- Co₂FeRuS₅ (I4̄): r²SCAN+rVV10 crystal density 5.16 g/cc, decomposition energy (negative if stable) 85 meV/atom, cohesion energy 4.62 eV per atom, total DOS at the Fermi energy 0.26 per eV per atom
- ZnFe₂S₄ (Pc): r2SCAN meta-GGA crystal density 3.47 g/cc, decomposition energy (negative if stable) 52 meV/atom, cohesion energy 3.85 eV per atom
- Y₃WN₅ (P6₃mc), spin-unpolarized: r2SCAN meta-GGA crystal density 6.31 g/cc, cohesion energy 6.46 eV per atom
- LaY₂AlO₆ (Cmc2₁): r2SCAN meta-GGA crystal density 5.28 g/cc, decomposition energy (negative if stable) 52 meV/atom, cohesion energy 6.97 eV per atom
- ZnSi2Bi2 (P1): r²SCAN+rVV10 crystal density 7.27 g/cc, decomposition energy (negative if stable) 81 meV/atom, cohesion energy 3.20 eV per atom, total DOS at the Fermi energy 0.23 per eV per atom
- BaCoN (Pnma): r2SCAN meta-GGA crystal density 5.60 g/cc, decomposition energy (negative if stable) 21 meV/atom, cohesion energy 4.38 eV per atom, total DOS at the Fermi energy 0.28 per eV per atom
- Mo4RhB4 (Amm2): r2SCAN meta-GGA crystal density 9.10 g/cc, decomposition energy (negative if stable) 21 meV/atom, cohesion energy 6.33 eV per atom, total DOS at the Fermi energy 0.46 per eV per atom
- Cu₂Mn₃Se₄ (P4̄3m): r2SCAN meta-GGA crystal density 5.20 g/cc, decomposition energy (negative if stable) 50 meV/atom, cohesion energy 3.69 eV per atom
- NbAuSn₂ (P3̄): r2SCAN meta-GGA crystal density 9.84 g/cc, decomposition energy (negative if stable) 81 meV/atom, cohesion energy 4.16 eV per atom, total DOS at the Fermi energy 0.44 per eV per atom
- ReBr₂Cl₂ (Cmmm): r²SCAN+rVV10 crystal density 5.52 g/cc, decomposition energy (negative if stable) 35 meV/atom, cohesion energy 3.33 eV per atom
- CuPdTe₃ (P3̄m1): r²SCAN+rVV10 crystal density 7.57 g/cc, decomposition energy (negative if stable) 5 meV/atom, cohesion energy 3.45 eV per atom, total DOS at the Fermi energy 0.43 per eV per atom
- RbInGeCl₆ (P2₁/c): r2SCAN meta-GGA crystal density 3.03 g/cc, decomposition energy (negative if stable) 19 meV/atom, cohesion energy 3.09 eV per atom
- SrScO₂ (Fd3̄m): r2SCAN meta-GGA crystal density 5.08 g/cc, decomposition energy (negative if stable) 212 meV/atom, cohesion energy 5.86 eV per atom, total DOS at the Fermi energy 0.30 per eV per atom
- MnNi2Al2 (I4mm): r2SCAN meta-GGA crystal density 6.03 g/cc, decomposition energy (negative if stable) 53 meV/atom, cohesion energy 4.44 eV per atom, total DOS at the Fermi energy 0.45 per eV per atom
- LaTiAs₂ (Fd3̄m): r²SCAN+rVV10 crystal density 6.24 g/cc, decomposition energy (negative if stable) 120 meV/atom, cohesion energy 5.16 eV per atom, total DOS at the Fermi energy 0.53 per eV per atom
- Hf₂MoO₇ (P2₁/c): r²SCAN+rVV10 crystal density 7.79 g/cc, decomposition energy (negative if stable) 24 meV/atom, cohesion energy 7.07 eV per atom
- CaCd₂Cl₆ (P3̄1m): r2SCAN meta-GGA crystal density 3.42 g/cc, decomposition energy (negative if stable) 12 meV/atom, cohesion energy 3.15 eV per atom
- Ni₃ScO₆ (R3̄): r2SCAN meta-GGA crystal density 5.64 g/cc, decomposition energy (negative if stable) 116 meV/atom, cohesion energy 5.13 eV per atom
- LaHfSbO6 (P21/c): r²SCAN+rVV10 crystal density 7.42 g/cc, decomposition energy (negative if stable) -10 meV/atom, cohesion energy 6.48 eV per atom
- NbSeO₄ (P1̄): r²SCAN+rVV10 crystal density 4.42 g/cc, decomposition energy (negative if stable) 61 meV/atom, cohesion energy 5.42 eV per atom
- InTi3N5 (P-1): r2SCAN meta-GGA crystal density 5.32 g/cc, decomposition energy (negative if stable) 86 meV/atom, cohesion energy 5.75 eV per atom
- Zn₂CoF₆ (Cmmm): r²SCAN+U crystal density 4.84 g/cc, decomposition energy (negative if stable) 1 meV/atom
- Al₉P (Cmc2₁), spin-unpolarized: r2SCAN meta-GGA crystal density 2.64 g/cc, cohesion energy 3.62 eV per atom, total DOS at the Fermi energy 0.329 per eV per atom
- Nb₃In₆Si (C2/m): r2SCAN meta-GGA crystal density 7.51 g/cc, decomposition energy (negative if stable) 64 meV/atom, cohesion energy 4.03 eV per atom, total DOS at the Fermi energy 0.45 per eV per atom
- Zn₃In₂O₄ (R3̄m): r2SCAN meta-GGA crystal density 6.35 g/cc, decomposition energy (negative if stable) 20 meV/atom, cohesion energy 3.70 eV per atom, total DOS at the Fermi energy 0.08 per eV per atom
- Co₃PdAs₂ (P4mm): r2SCAN meta-GGA crystal density 9.11 g/cc, decomposition energy (negative if stable) 111 meV/atom, cohesion energy 4.10 eV per atom, total DOS at the Fermi energy 0.43 per eV per atom
- Bi₂SbTe₅ (C2/m): r²SCAN+rVV10 crystal density 7.09 g/cc, decomposition energy (negative if stable) 17 meV/atom, cohesion energy 2.74 eV per atom
- AlCO₄ (Pm): r²SCAN+rVV10 crystal density 1.80 g/cc, decomposition energy (negative if stable) 81 meV/atom, cohesion energy 5.83 eV per atom
- B20 NiSi (P213): r2SCAN meta-GGA crystal density 6.49 g/cc, decomposition energy (negative if stable) 108 meV/atom, cohesion energy 5.01 eV per atom, total DOS at the Fermi energy 0.31 per eV per atom; vs experiment: NiSi (B31 (MnP type), Pnma): density = 5.86 g/cm³
- MnRhZrO₅ (P2₁/c): r²SCAN+U crystal density 6.31 g/cc, decomposition energy (negative if stable) 44 meV/atom
- Mg₁₁Mn₈Fe₂Ge₈VO₄₀ (R3̄m): r²SCAN+U crystal density 4.70 g/cc, decomposition energy (negative if stable) 14 meV/atom
- LiAlSiO4·H2O (Pna21): r²SCAN+rVV10 crystal density 2.30 g/cc, decomposition energy (negative if stable) 14 meV/atom, cohesion energy 5.37 eV per atom